Simulation summary

[DFT (PBE)] Ga3Al2Sb5 in R3m, +3% biaxial strain in the (0001) plane: strain-induced change in total energy = 16.32 meV per atom, ⟨σ∥⟩ (tension positive) = 2.810 GPa
[MACE-MPA-0+D3(BJ) (machine-learned potential)] InCu7O4 in C2/m, -1% uniaxial deformation along [001]: strain-induced change in total energy = 0.073 meV per atom, tension-positive uniaxial stress = -0.175 GPa
[DFT (PBE)] Ba4HfZrTi2O12 in Amm2, biaxially strained by -2% in the (100) plane: strain-induced change in total energy = 9.893 meV per atom, ⟨σ∥⟩ (tension positive) = -5.866 GPa
[PET-OMAD-S (machine-learned potential)] WTiO4 in Pmn21, -2% biaxial strain in the (001) plane: strain-induced change in total energy = 6.597 meV per atom, ⟨σ∥⟩ (tension positive) = -5.144 GPa
[PET-OMat-S+D3(BJ) (machine-learned potential)] Ba2ZrTiO6 in P4/mmm, biaxially strained by +2% in the (110) plane: strain-induced change in total energy = 10.93 meV per atom, ⟨σ∥⟩ (tension positive) = 6.064 GPa
[DFT (PBE)] MgZn3S4 in P3m1, biaxially strained by +0.75% in the (0001) plane: strain-induced change in total energy = 0.915 meV per atom, ⟨σ∥⟩ (tension positive) = 0.822 GPa
[DFT (PBE)] Zn3InGaO6 in R3m, +1% uniaxial deformation along [0001]: strain-induced change in total energy = 0.585 meV per atom, tension-positive uniaxial stress = 1.709 GPa
[CHGNet 0.3.0 (machine-learned potential)] epsilon-iron monosilicide in P213, +2.4% [001] uniaxial strain, lateral dimensions fixed: strain-induced change in total energy = 2.211 meV per atom, tension-positive uniaxial stress = 2.807 GPa
[MACE-MPA-0+D3(BJ) (machine-learned potential)] HfTi3O8 in C222, +1.5% biaxial strain in the (010) plane: strain-induced change in total energy = 4.625 meV per atom, ⟨σ∥⟩ (tension positive) = 4.082 GPa
[GFN1-xTB (tight binding)] Si2GeSn in P-4m2, +0.75% biaxial strain in the (001) plane: strain-induced change in total energy = 0.814 meV per atom, ⟨σ∥⟩ (tension positive) = 0.665 GPa
[DFT-LDA] NaO4I in I41/a, +2.4% uniaxial strain along [110], other dimensions held: strain-induced change in total energy = 1.599 meV per atom, tension-positive uniaxial stress = 1.526 GPa
[PET-MAD-S 1.6 (machine-learned potential)] HfSSe, sheet, +1.5% biaxial strain in its plane: strain-induced change in total energy = 4.796 meV per atom, mean in-plane stress (σxx + σyy)/2 (negative in compression) = 1.231 N/m
[EAM (force field)] CoPd in P-6m2, +1.5% uniaxial deformation along [0001]: strain-induced change in total energy = 1.627 meV per atom, tension-positive uniaxial stress = 2.645 GPa
[DFT (PBE)] Co3PtGeSi3 in R3, biaxially strained by -2.4% in the (0001) plane (remark: doubtful): strain-induced change in total energy = 13.94 meV per atom
[PET-OMAD-S (machine-learned potential)] strontium aluminum niobate (Sr2AlNbO6) in P4/mmm, +1.5% [100] uniaxial strain, lateral dimensions fixed: strain-induced change in total energy = 2.740 meV per atom, tension-positive uniaxial stress = 4.779 GPa
[DFT (PBEsol)] CsCdBr3 in P63/mmc, -0.5% uniaxial strain along [0001]: strain-induced change in total energy = 0.129 meV per atom, tension-positive uniaxial stress = -0.146 GPa
[PET-OMat-S (machine-learned potential)] Hg4Zn4S7Se in P3m1, -3% uniaxial deformation along [0001]: strain-induced change in total energy = 5.738 meV per atom, tension-positive uniaxial stress = -2.518 GPa
[PET-MAD-S 1.6 (machine-learned potential)] In2NP in P3m1, +4.5% shear, axes [1-100] and [0001]: strain-induced change in total energy = 3.321 meV per atom, τ_shear = 1.219 GPa
[MACE-MPA-0 (machine-learned potential)] GdSeS in P4/nmm, +1.12% shear strain between [100] and [001]: strain-induced change in total energy = 0.319 meV per atom, τ_shear = 0.419 GPa
[DFT (PBE)] HfSn2S4Se2, sheet, +2.4% biaxial strain in its plane: strain-induced change in total energy = 10.66 meV per atom, mean in-plane stress (σxx + σyy)/2 (negative in compression) = 1.707 N/m
[EAM (force field)] Fe5Mo3 in Im-3m, biaxially strained by +1.2% in the (111) plane: strain-induced change in total energy = 4.433 meV per atom, ⟨σ∥⟩ (tension positive) = 4.457 GPa
[DFT-LDA] MoSeTe, freestanding sheet, +1.2% in-plane biaxial strain: strain-induced change in total energy = 3.311 meV per atom, mean in-plane stress (σxx + σyy)/2 (negative in compression) = 1.494 N/m
[PET-OMAD-S (machine-learned potential)] Zr3N2O3 in Cmcm, +1% [001] uniaxial strain, lateral dimensions fixed: strain-induced change in total energy = 1.323 meV per atom, tension-positive uniaxial stress = 2.948 GPa
[SevenNet-l3i5 (machine-learned potential)] ScBi2FeO6 in R3, biaxially strained by +2% in the (0001) plane: strain-induced change in total energy = 8.544 meV per atom, ⟨σ∥⟩ (tension positive) = 4.985 GPa
[PET-OMat-S (machine-learned potential)] Hf2ZrTaSe8, freestanding sheet, uniaxially strained in-plane by +1%, normal to a shortest lattice vector, remaining dimensions unchanged: strain-induced change in total energy = 0.818 meV per atom, in-plane uniaxial stress (+ tensile, − compressive) = 0.650 N/m
[PET-OMat-S (machine-learned potential)] LiFePO4 in R-3, +3% biaxial strain in the (0001) plane (remark: not the ground state): strain-induced change in total energy = 11.51 meV per atom, ⟨σ∥⟩ (tension positive) = 5.007 GPa
[SevenNet-0 (machine-learned potential)] rock-salt lithium chloride, biaxially strained by +3% in the (111) plane: strain-induced change in total energy = 7.216 meV per atom, ⟨σ∥⟩ (tension positive) = 2.124 GPa
[PET-MAD-S 1.6 (machine-learned potential)] CdHgSSe in R3m, biaxially strained by -3% in the (0001) plane: strain-induced change in total energy = 13.33 meV per atom, ⟨σ∥⟩ (tension positive) = -2.611 GPa
[PET-MAD-S 1.6 (machine-learned potential)] HfZr4N5 in I4/m, -1% uniaxial deformation along [001]: strain-induced change in total energy = 1.848 meV per atom, tension-positive uniaxial stress = -4.955 GPa
[rigid-ion Morse (force field)] MgZrTiO5 in Amm2, +3% shear, axes [100] and [010]: strain-induced change in total energy = 2.587 meV per atom, τ_shear = 2.162 GPa
[PET-OMAD-S (machine-learned potential)] TaRuCoAl in P4mm, +1.5% biaxial strain in the (001) plane: strain-induced change in total energy = 7.898 meV per atom, ⟨σ∥⟩ (tension positive) = 6.113 GPa
[PBE+D3(BJ)] silver selenide (Ag2Se) in Fm-3m, biaxially strained by -1.2% in the (001) plane: strain-induced change in total energy = 0.062 meV per atom, ⟨σ∥⟩ (tension positive) = -0.052 GPa